| Compound | Symmetry | System | Theory | Remark | Result |
|---|---|---|---|---|---|
| thermal ABC-type ALD of MoSi2 (A = MoCl4, B = SiH4, C = H2) on Si-terminated tetragonal MoSi2(112) | - | doses: 10 Pa for 2 s then 100 Pa for 10 s then 100 Pa for 10 s, with 5 s purges | a mean-field microkinetic model on rev-vdW-DF2 (worse than guessing on published processes) | this model missed its lab check; some by-products' volatility is assumed; saturation is unsure, as dense layers rebuild the surface; self-limited growth, off the film's composition; the amount may depend on the film's assumed reach | net Mo growth per cycle (300 °C) 2.0 atoms/nm²; net Si growth per cycle (300 °C) 1.2 atoms/nm² |
| OH-terminated amorphous SiO2 (4.1 OH nm⁻²) | - | reaction [C2H3O2]* + HfCp2Me2 → Me* + [C2H3O2]Hf(C5H5)2Me (HfCp2Me2 = bis(cyclopentadienyl)dimethylhafnium) at a full inhibitor layer of acetic acid (bound by AcOH + OH* → C2H3O2* + H2O; 3.4 per nm²), less one molecule per cell,, supercell area of 1.45 nm² | optB88-vdW//r2SCAN+rVV10 | not checked against measurements; one patch of a glass that a learned potential made; the slab has a lower form | reaction energy (from the separated reactants to the adsorbed products) -2.22 eV; reaction energy (from the separated reactants to the separated products) -0.86 eV |
| zircon-type HfSiO4 | - | pair made of substitutional N on the O site and an O-site vacancy, charge +2, spin 1/2, about Cs symmetry, nucleus: N with 1 Si at 1.77 Å and 2 Hf at 2.20 to 2.26 Å, part of the defect and with the most spin | r2SCAN on HSE06 geometries | in a test radical the isotropic part was over 25% off the all-electron value | isotropic ¹⁴N hyperfine coupling a 51.5 MHz; axial ¹⁴N hyperfine coupling b (A∥ = a + 2b) 39.3 MHz |
| amorphous InGaZnO4 of low density (4.75 g/cm³) | - | O atom (bonded to 1 In and 3 Ga; 3.41 Å from the defect) at an O vacancy holding one H (charge -1; as H on metal; the missing O was bonded to 1 In, 1 Ga and 2 Zn; nearest metals Zn at 1.7 Å, Ga at 2.0 Å, Zn at 2.3 Å, In at 2.5 Å and Zn at 3.2 Å) | r2SCAN meta-GGA | not checked against measurements; a learned potential made the glass; it may ionize in a larger cell; metals trap two of the electrons, and in HSE06 such forms are almost never as stable as charge +1; without the cell's charged background, about 0.2 eV higher per unit of positive charge; with the core hole its sign may differ | initial-state O 1s binding-energy shift (relative to its element's mean in the defect-free film) 0.53 eV; initial-state O 1s binding-energy shift (relative to the same atom without the defect) -0.25 eV |
| gas-phase reaction Mn(hfac)2 + H2O → Mn(OH)(hfac) + Hhfac | - | hfac: hexafluoroacetylacetonato | PBE0-D3(BJ) | not checked against measurements | reaction enthalpy at 298 K 119.9 kJ/mol; reaction entropy at 298 K and 1 bar 61 J/(mol K) |
| single gas-phase pair of neutral S and Ru atoms | - | lowest state identified, spin-unrestricted SCF | scalar-relativistic r2SCAN | - | expectation value of S² (0.6 Å apart) 0.00; expectation value of S² (0.7 Å apart) 0.00; expectation value of S² (0.8 Å apart) 2.01; expectation value of S² (0.9 Å apart) 2.02; expectation value of S² (1 Å apart) 2.02; expectation value of S² (1.1 Å apart) 2.01 |
| gas-phase reaction AlH2(EtCp) → AlH + EtCpH | - | EtCpH: 1-ethylcyclopentadiene | transition-state theory on ωB97M-V//PBE0-D3(BJ) with Lindemann falloff | this method missed its lab check on main-group rates; a bond opens before this saddle, over an unknown barrier | log10 of an upper bound on the rate constant in s⁻¹ (300 °C, in 100 Pa of N2) -6.7 |
| monoclinic (P21/c) Hf0.5Zr0.5O2 with La on 6.25% of the cation sites and compensating vacancies on 1.56% of the O sites | - | clamped to the polar phase's (001) plane at -1% biaxial strain, in its own lowest orientation, one quasi-random Hf15Zr15La2O63 cell | r2SCAN+rVV10 | - | volume per cation site 34.51 Å³; mean in-plane stress (positive if tensile) -4.8 GPa |
| HfCl + H channel of gas-phase HfHCl dissociation | - | - | CCSD(T)//ωB97X-D3(BJ) | not checked against measurements | bond dissociation energy at 0 K 2.81 eV |
| gas-phase reaction InF2 → InF + F | - | - | a collision-limit estimate on ωB97M-V//PBE0-D3(BJ) | not checked against measurements | log10 of an upper bound on the high-pressure rate constant in s⁻¹ (200 °C) -12.3; log10 of an upper bound on the high-pressure rate constant in s⁻¹ (300 °C) -7.5; log10 of an upper bound on the high-pressure rate constant in s⁻¹ (400 °C) -4.1 |
| amorphous Ga-Zn oxide (Ga:Zn = 1:5) | - | H atom (neighbours Zn at 1.62 Å (which has 3 O), Zn at 1.73 Å (3 O); nearest O at 2.53 and 2.77 Å) at interstitial H (charge -1; as H on metal; nearest metals Zn at 1.6 Å, Zn at 1.7 Å, Zn at 3.2 Å, Zn at 3.2 Å and Zn at 3.2 Å) | HSE06 on r2SCAN geometries | such values missed their lab check, which had only other elements; a learned potential made the glass; usually not the lowest form at this charge | quadrupole coupling C_Q of ²H 0.052 MHz; field-gradient asymmetry η 0.82 |
| single gas-phase pair of neutral As and Pd atoms | - | head-on impact, CM-frame energies, lowest electronic state obtained | scalar-relativistic MP2 | not checked against measurements | distance of closest approach (at 1 eV) 1.769 Å; distance of closest approach (at 3 eV) 1.690 Å; distance of closest approach (at 10 eV) 1.540 Å; distance of closest approach (at 30 eV) 1.347 Å; distance of closest approach (at 100 eV) 1.107 Å; distance of closest approach (at 300 eV) 0.879 Å |
| hydroxylated monoclinic HfO2(001), with 7.6 bridging OH per nm² | - | reaction O-H* + WF6 → O-WF5* + HF (first ligand exchange), 1.06 nm² cell | rev-vdW-DF2//r2SCAN+rVV10 | not checked against measurements; other bonds change too | reaction energy (from the separated reactants to the separated products) -1.38 eV; reaction energy (from the separated reactants to the adsorbed products, before desorption) -0.43 eV |
| Mo(NMe2)4 adsorbed on amorphous Si2N2O with 1.7 NH2, 3.4 OH and 3.4 NH per nm² | - | coverage 0.85 per nm², intact | HSE06-D3//r2SCAN+rVV10 | not checked against measurements; one small patch, and a learned potential made the glass; the surface is metastable, as it has a lower form | adsorption energy (negative if bound) -0.93 eV |
| regular Al-O bond near the interface of orthorhombic Hf0.5Zr0.5O2(100) on amorphous Al2O3 | - | 1.1 Å into the amorphous Al2O3 from interface 1, total charge 0, reaction: Al-O + H2 → Al-H + H-O | HSE06 hybrid DFT | one path at one site in one model; not checked against measurements | energy of the initial state relative to the neutral site alone and H2 in the gas 1.96 eV; energy of the transition state relative to the neutral site alone and H2 in the gas 2.55 eV; energy of the final state relative to the neutral site alone and H2 in the gas 2.11 eV |
| amorphous multicomponent oxide with In, Ga and Zn cations in a mole ratio of 5:1:6 | - | In atom (bonded to 4 O at 2.03 to 2.08 Å), defect-free quenched configuration #1 | r2SCAN meta-GGA | such values missed their lab check, which had only other elements; a learned potential made the glass | quadrupole coupling C_Q of ¹¹⁵In 293 MHz; field-gradient asymmetry η 0.74 |
| bare (0001)-oriented cobalt surface | - | ordered monolayer of the thiol C11H24S (R-SH → RS* + ½ H2, R = undecyl) | optB88-vdW on rev-vdW-DF2 geometries | not checked against measurements; a small difference, which magnifies errors | reaction energy per added molecule (on going from 3.81 to 4.76 per nm², negative if favourable) -3.0 eV; reaction energy per added molecule (on going from 4.76 to 5.44 per nm², negative if favourable) -3.2 eV |
| NiAl | Pm-3m | antisite disorder, long-range order parameter 0.91, where 1 is ordered and 0 random | GGA-PBEsol | - | density of states at the Fermi level 0.41 states/(eV atom); energy above the perfect crystal 0.061 eV/atom |
| non-crystalline Ga-Zn oxide of metal composition Ga:Zn = 1:2 | - | Zn atom (neighbours O at 1.87, 1.87, 1.99 and 2.38 Å; nearest metal Zn at 2.75 Å; 4.68 Å from the defect) at an O vacancy (charge +1; the missing O was bonded to 1 Ga and 2 Zn; nearest metals Ga at 1.9 Å, Zn at 2.2 Å, Zn at 2.3 Å, Zn at 3.3 Å and Zn at 3.4 Å) | r2SCAN meta-GGA | not checked against measurements; a learned potential made the glass; the isotropic part lacks core polarization; this form is never the stable one in HSE06 | isotropic ⁶⁷Zn hyperfine coupling 30.9 MHz; principal ⁶⁷Zn hyperfine value (smallest in size) 29.9 MHz; principal ⁶⁷Zn hyperfine value (middle in size) 30.4 MHz; principal ⁶⁷Zn hyperfine value (largest in size) 32.3 MHz |
| amorphous Al2O3 film surface carrying 7.2 fluorine atoms per nm² | - | reaction Al(C2H5)* + 2 F* → Al vacancy + AlF2(C2H5)(g) at a top Al atom (originally bonded to 2 O and 2 F), cell area 1.11 nm² | r2SCAN+rVV10 | not checked against measurements; one patch of a glass that a learned potential made; the surface is metastable, as it has a lower form | desorption energy of the etch product 3.22 eV |
| η2-CuAl | C2/m, monoclinic | r2SCAN-relaxed structure, b < c < a | GGA-PBEsol | - | mean Fermi velocity 11.1 ×10⁵ m/s |
| Mo (110), bare | - | reaction Hf(OiPr)4 → Hf(OiPr)3* + OiPr* (Hf(OiPr)4 = tetraisopropoxohafnium), in-plane cell area 1.54 nm², pressure of the gas 10 Pa | transition-state theory on optB88-vdW//r2SCAN+rVV10 | r2SCAN+rVV10 missed its lab check on sticking probabilities | log10 of the rate constant of the reaction from the adsorbed state in s⁻¹ (250 °C) 8.8 |
| a single Ru adatom on one layer of pseudomorphic Co on Ru(0001) | - | - | GGA-PBEsol | functionals disagree on its spin; the added element's arrangement is assumed | distance to the nearest Co atom (at the easiest hop's saddle) 2.22 Å; height above the clean surface's outermost atom (at the easiest hop's saddle) 1.39 Å; Bader charge (at the easiest hop's saddle) -0.16 e; magnitude of its Hirshfeld spin moment (at the easiest hop's saddle) 1.37 μB |
| AlN (wurtzite), Sr content 12.5% and Ti content 12.5% of cation sites | - | relaxed lattice parameters and positions (zero stress), one Al36Sr6Ti6N48 SQS, no configurational averaging | GGA-PBEsol | the same calculation in r2SCAN+rVV10 missed its lab check | electromechanical coupling kt² 6.0 % |
| gas-phase fragmentation of the AlClBr2⁻ anion to Cl⁻ and neutral AlBr2 | - | - | ωB97M-V//ωB97X-D3(BJ) | not checked against measurements | dissociation energy at 0 K 2.73 eV |
| HCHO adsorbed on Si-terminated Mo5Si3(110) | - | - | rev-vdW-DF2 | - | shortest bond from adsorbate C to surface Si 1.94 Å; shortest bond from adsorbate O to surface Mo 2.09 Å; C-H bond length within the adsorbate 1.10 Å; C-O bond length within the adsorbate 1.44 Å |
| clean silicon (001) 2×1 surface under an equibiaxial in-plane strain of −1.5% | - | reaction Sn (second layer) + Si (top layer) → Sn (top layer) + Si (second layer) (direct exchange between the top two layers; the two bonded atoms swap places directly, with no adatom or vacancy to help), surface supercell of 2.29 nm² | r2SCAN+rVV10 | not checked against measurements; a bare dimer is flat rather than buckled in some state | reaction energy -0.48 eV; reaction energy (to the product, at the best site found) -0.77 eV |
| β-Ga2O3 | - | substitutional Ag on the Ga site, 6-coordinate Ga site, mean Ga–O bond length 2.00 Å, spin-only moments 1 μB (charge -1) and 0 μB (charge -2) | HSE06 + one-dimensional multiphonon theory | depends on where the coupling is taken; such values missed their lab check badly, and real capture can be far faster | direct multiphonon capture cross-section at 300 K (electron capture at charge -1) 1.2e-17 cm²; direct multiphonon capture cross-section at 150 K (electron capture at charge -1) 2.6e-18 cm²; direct multiphonon capture cross-section at 450 K (electron capture at charge -1) 2.4e-17 cm²; direct multiphonon capture coefficient at 300 K (electron capture at charge -1) 2.7e-10 cm³/s; activation energy of the capture cross-section near 300 K (electron capture at charge -1) 0.05 eV |
| m-ZrO2 | - | substitutional Se on the O site, Wyckoff position 4e, coordinated by 3 Zr and 1 O at 2.21 Å on average, chemical potentials chosen to minimize the formation energy, μ_Se = -1.51 eV and μ_O = -4.76 eV referenced to the elements | r2SCAN with HSE06 band edges | not checked against measurements | formation energy with Fermi level in mid gap 3.06 eV |
| the gas-phase oxidative addition CuCl + CH3OH → CuH(CH3O)Cl | - | - | PBE0-D3(BJ) on a saddle from the learned potential OrbMol-v2 | not checked against measurements; DFT didn't confirm this saddle | transition-state electronic energy relative to the separated reactants (singlet path) 113.9 kJ/mol |
| ScOs2 | P63/mmc, hexagonal | after r2SCAN structural relaxation | PBEsol + Boltzmann transport with a constant relaxation time | the same calculation in r2SCAN missed its lab check on Hall coefficients for a constant mean free path; a component's sign depends on the scattering that is assumed; so anisotropic that a polycrystal's value can lie far from the mean | ordinary weak-field Hall coefficient at 295 K (negative if electron-like) (field along a) 0.903 ×10⁻¹⁰ m³/C; ordinary weak-field Hall coefficient at 295 K (negative if electron-like) (field along c) -1.89 ×10⁻¹⁰ m³/C; ordinary weak-field Hall coefficient at 295 K (negative if electron-like) (averaged over directions) -0.026 ×10⁻¹⁰ m³/C |
| Cl segregated to the coincidence interface between Mo(110) and body-centered cubic Ta(110) | - | substituting on the most open Mo site, one solute atom per 0.63 nm², matched at 9:8 surface cells, rotated by 19.5°, Ta strained by 1.1% and 1.1% | r2SCAN meta-GGA | not checked against measurements; an idealized interface, with no sites tried inside the Ta; an atom of the conductor has entered the other material | segregation energy from a substitutional site in bulk Mo (negative if bound) -1.84 eV |